First-principles data

CuF3 [Im-3], neutral F vacancy, 32-atom cell; PBEsol; density of states within about 0.4 eV of the Fermi level 0.474 states/eV per atom